Calculated properties

Within r2SCAN with a full core hole, an O atom (neighbours Zn at 1.97 Å (which has 4 O), Zn at 1.99 Å (4 O), Zn at 2.01 Å (5 O), Zn at 2.02 Å (4 O)) in a-InZnO (In:Zn = 1:3) (quenched sample no. 3, free of defects, convolved with a 1 eV broadening function, energies calibrated on the observed peak of ZnO) (remark: such values missed their lab check; a learned potential made the glass) is found to have an oxygen K-edge XAS onset (0.25 Mb cross-section threshold) of 531.55 eV, a centre of gravity of the oxygen K-edge X-ray absorption spectrum over 528–548 eV of 538.77 eV, an energy of the 1st of 4 peaks in the oxygen K-edge X-ray absorption spectrum of 533.1 eV, an O K-edge XAS peak position (peak 2 of 4) of 537.4 eV, an oxygen K-edge NEXAFS peak position (3rd peak out of 4) of 543.1 eV and a position of the 4th of 4 absorption peaks at the O K edge of 547.1 eV. an O vacancy with added Se near the interface of amorphous SiO2 on amorphous InGaZnO4 (model 2) (0.5 Å into the amorphous InGaZnO4 from interface 1) was studied in TASK (remark: one site in one model; the glass itself may hold the carrier; includes a wider rearrangement of the stack; the same calculation in HSE06 missed its lab check), where its thermodynamic charge-state transition energy (+2/0) measured from the valence band top of amorphous InGaZnO4 equals 0.58 eV. gaseous ZnCl2⁻ (doublet, anion of: zinc dichloride) was studied in ωB97X-D3(BJ), where its distance from the zinc centre to a ligand chlorine atom equals 2.279 Å and its chlorine–zinc–chlorine angle equals 117 deg. A Zr atom (in C4H13N2OZr; bonded to 2 N and O, and to 2 O of the surface) of the adsorbed product of the step O-Zr(NMe2)3* + H2O → O-Zr(NMe2)2(OH)* + HNMe2 (earlier: Zr(NMe2)4 binds at O-H and loses NMe2 as HNMe2) on hydroxylated α-cristobalite SiO2(101) (single silanols, 4.9 OH/nm²) (at a coverage of 0.61/nm²) was studied in HSE06 ΔSCF on r2SCAN+rVV10 geometries (remark: its lab check passed, but had no case like this; its calibration, in a metal, may not carry over; the product may have lower forms; less sure for a transition metal in a compound), where its E_B(Zr 3d5/2) (adsorbate-free surface E_vac = 0, calibrated to one experimental line) equals 187.06 eV. Within ωB97M-V//r2SCAN+rVV10, the etch reaction ZnO(s) + 2 HCl(g) + TMEDA(g) → ZnCl2(TMEDA)(g) + H2O(g) (TMEDA = tetramethylethylenediamine) of bulk ZnO in P63mc (remark: only r2SCAN+rVV10 has a lab check's verdict) is found to have a total reaction energy per atom removed of -1.91 eV. Within LAK on r2SCAN geometries, an H on metal at an O vacancy holding one H (charge -1; with two electrons trapped on metals) in amorphous In-Ga-Zn oxide (In:Ga:Zn = 1:2:1) (remark: such values missed their lab check, which had only other elements; a learned potential made the glass; some sites may ionize in a larger cell; some sites aren't minima in HSE06; some sites include a lasting rearrangement of the glass; most sites are probably less stable than at charge +1) is found to have an arithmetic mean of the ²H C_Q magnitudes at 12 sites of 0.073 MHz, a ²H C_Q magnitude (min. of 12 sites) of 0.030 MHz, a maximum magnitude of the ²H quadrupolar coupling constant C_Q over 12 sites of 0.092 MHz and a variability (1 SD) in the magnitude of the ²H QCC (C_Q) across 12 sites of 0.018 MHz. Within PBEsol on r2SCAN geometries, the model's 3 O atoms bonded to three W and two Hf in the amorphous HfO2 in a stack of amorphous HfO2 between W(110) electrodes with 6.2 more O per nm² (remark: atoms' shifts narrowly missed their lab check; one small model of the interface; the stack has a lower, rebuilt form; the shift's zero is unsure by a few tenths of an eV) is found to have a site-averaged initial-state O 1s XPS shift relative to the mean line 3 to 5.5 Å away from the metal in amorphous HfO2 of 1.08 eV, a lower end of the range of initial-state O 1s XPS shifts relative to the mean line 3 to 5.5 Å away from the metal in amorphous HfO2 of 0.94 eV and a maximum O 1s initial-state CLS with respect to the average line position 3–5.5 Å from the metal in a-HfO2 of 1.34 eV. The reaction Si-N + HBr → Si-Br + H-N of one molecule with one Si-N bond in hydrogenated a-SiCN containing 39 atom % H (Si36N22C28H54 supercell) (a single 1.77 Å bond taken as typical, Si under attack has 3 Si–N and 1 Si–C bonds, leaving N bridges 3 Si with angles of 118° and 122° to the attacked bond) was studied in transition-state theory on r2SCAN+rVV10 (remark: not checked against measurements; the glass is a bond-switching model; the highest of 2 saddles; rough, as the saddle's unstable mode wasn't resolved; no tunnelling or back reaction), where its reaction rate per bond at 400 °C in equilibrium with a gas reservoir at 1 bar (log10 of the value in s⁻¹) equals 3.1 and its reaction rate per bond at 900 °C in equilibrium with a gas reservoir at 1 bar (log10 of the value in s⁻¹) equals 4.0. A Ga atom (bonded to 4 O; 3.78 Å from the defect) at an O vacancy (charge 0; the missing O was bonded to 1 Ga and 2 Zn; nearest metals Ga at 1.4 Å, Zn at 1.8 Å, Ga at 2.9 Å, Zn at 3.1 Å and Ga at 3.8 Å) in amorphous InGaZnO4 of low density (5.53 g/cm³) was studied in r2SCAN (remark: not checked against measurements; a learned potential made the glass; with the core hole its sign may differ), where its Ga 1s binding energy shift in the initial-state approximation, relative to the Ga mean in the pristine film equals 0.16 eV and its defect-induced initial-state shift in the Ga 1s binding energy of the same atom equals -0.06 eV. Within LDA, wurtzite ZnO with 25% Be on the cation sublattice ((0001) film, +1% biaxial strain, one Zn36Be12O48 SQS) (remark: not checked against measurements) is found to have a static dielectric constant perpendicular to c at fixed strain of 8.96 and an ε_33^S (static) of 9.87. Within ωB97M-V//ωB97X-D3(BJ), gaseous Co(NMe2) (name: (dimethylamido)cobalt) (remark: a ground state's spin is unsure; spin-contaminated) is found to have an energy of the relaxed anion relative to the anion at the neutral geometry of -0.16 eV. wurtzite GaN:Sc with 16.7% cation substitution and Sc columns running along the c axis (Ga40Sc8N48 cell at its equilibrium lattice parameters) was studied in PBEsol (remark: not checked against measurements), where its static dielectric constant perpendicular to c at fixed strain equals 10.73 and its ε_33^S (static) equals 12.27. A free-standing 1.07 nm thick (001) film of TiSi2 in Fddd (with a the shortest axis and c the longest, 5 atomic layers, with 5.1 N atoms/nm² adsorbed in an ordered layer on the top face, 300 K, current along [1-10]) was studied in RPBE on rescaled r2SCAN geometries (remark: not checked against measurements), where its ballistic conductance per unit width for a Fermi level shift of -0.2 eV equals 5.74 G₀/nm, its ballistic conductance per unit width for a Fermi level shift of -0.1 eV equals 4.90 G₀/nm, its ballistic conductance per unit width for a Fermi level shift of +0.1 eV equals 5.59 G₀/nm and its ballistic conductance per unit width for a Fermi level shift of +0.2 eV equals 6.18 G₀/nm. the transfer of one hydrogen atom from a ligand of adsorbed Ru(acac)3 onto the Ru(0001) surface to leave adsorbed Ru(CH3C(O)CHC(CH2)O)(acac)2 (acac: acetylacetonate) was studied in harmonic transition-state theory on r2SCAN+rVV10//rev-vdW-DF2 (remark: the same calculation in rev-vdW-DF2 missed its lab check on barriers), where its log10 of the reaction probability per gas-surface collision at 300 °C equals 0.0. Pd on W's site in 2H-WSe2 in P63/mmc was studied in DD-RSH-CAM, where its d_min(Pd–Se), q = +1 equals 2.42 Å, its displacement of Pd from the lattice site in charge state +1 equals 0.53 Å, its d_min(Pd–Se), q = 0 equals 2.41 Å, its displacement of Pd from the lattice site in charge state 0 equals 0.58 Å, its d_min(Pd–Se), q = -1 equals 2.41 Å and its displacement of Pd from the lattice site in charge state -1 equals 0.61 Å. An O atom (bonded to 2 In and 1 Ga; 3.49 Å from the defect) at interstitial H (charge -1; as H on metal; nearest metals Ga at 1.5 Å, Ga at 2.8 Å, Ga at 3.1 Å, Ga at 3.3 Å and In at 3.4 Å) in a-InGaO (In:Ga = 1:5) was studied in r2SCAN (remark: such values missed their lab check; a learned potential made the glass; usually not the lowest form at this charge), where its C_Q (e²qQ/h) of ¹⁷O equals 3.33 MHz and its EFG asymmetry parameter η equals 0.73. Within HSE06, H on N's site in α-Si3N4 in P31c (on the 2a site with 3 Si neighbours at a mean 1.73 Å) (remark: the host's gap may be too narrow) is found to have a transition level (+2/0) above E_v of 1.64 eV, a transition level (+2/0) below E_c of 4.49 eV, a transition level (0/−2) above E_v of 4.21 eV and a transition level (0/−2) below E_c of 1.92 eV. gaseous Ta(NtBu)Et3 was studied in PBE0-D3(BJ), where its d(Ta-N), centre to ligand equals 1.754 Å, its d(Ta-C), centre to ligand equals 2.153 Å, its intrinsic atomic orbital charge on the central Ta equals 1.37 e and its q(Ta) of the central atom from Bader analysis equals 2.33 e. Within PBEsol, the band of the bend of OH bonded to two Hf (the 3rd highest in wavenumber of 3 such; 2 modes per cell) at the reacting site before the step O-H* + SiMe3(NMe2) → O-SiMe3* + HNMe2 on hydroxylated (001) surface of monoclinic HfO2 with 7.6 bridging OH groups per nm² (in-plane cell area of 1.1 nm²) (remark: not checked against measurements; less sure, as it couples to atoms that were held; rough, from few k-points) is found to have an infrared intensity per cell, sum of the two in-plane polarizations of 240 km/mol. Within r2SCAN+rVV10//rev-vdW-DF2, the reaction SiCH3* + H* → CH4* + Si* on Mo(110) (remark: the same calculation in rev-vdW-DF2 missed its lab check; only an estimate, as no saddle converged) is found to have a barrier height from the separately adsorbed reactants of 1.57 eV. HCO adsorbed on Si-terminated MnP-type RhSi(011) (axes b < a < c) was studied in rev-vdW-DF2, where its shortest interfacial C–Rh bond, adsorbate C to surface Rh equals 1.96 Å, its shortest interfacial C–Si bond, adsorbate C to surface Si equals 2.39 Å, its shortest interfacial O–Si bond, adsorbate O to surface Si equals 1.83 Å, its adsorbate C–H bond length equals 1.10 Å and its adsorbate C–O bond length equals 1.30 Å. One impact of a neutral 25 eV He atom on clean (100) surface of tungsten (0° off-normal, 0 K slab, initial line of flight 1.87 and 1.94 Å from two W atoms of the top layer, depth z positive into the slab from the outermost host atom) was studied in r2SCAN molecular dynamics (remark: one trajectory, not a mean), where its projectile KE after 11.9 fs equals 1.37 eV, its projectile KE after 13.7 fs equals 14.78 eV, its projectile KE after 18.3 fs equals 19.62 eV, its projectile KE after 20.4 fs equals 22.23 eV, its projectile KE after 22.4 fs equals 22.71 eV and its projectile KE after 26.3 fs equals 22.93 eV. An interstitial fluorine atom in aluminum (Al) in Fm-3m, cubic (lowest-energy site, F coordinated by 4 Al, F from HF with H2 released) was studied in RPBE on rescaled r2SCAN geometries (remark: not checked against measurements), where its E_sol (no ZPE) equals 0.96 eV and its ZPE-corrected solution energy (ZPE from r2SCAN) equals 0.89 eV. Within HSE06 on r2SCAN geometries, an H atom (neighbours In at 1.89 Å (which has 5 O), In at 1.99 Å (4 O); nearest O at 2.38 and 2.48 Å) at interstitial H (charge -1; as H on metal; nearest metals In at 1.9 Å, In at 2.0 Å, In at 2.7 Å, Zn at 2.9 Å and In at 3.2 Å) in non-crystalline In–Ga–Zn oxide with [In]:[Ga]:[Zn] = 3:1:1 (remark: such values missed their lab check, which had only other elements; a learned potential made the glass; usually not the lowest form at this charge; includes a lasting rearrangement of the glass) is found to have a ²H quadrupole coupling constant C_Q of 0.035 MHz and an EFG asymmetry parameter η of 0.78.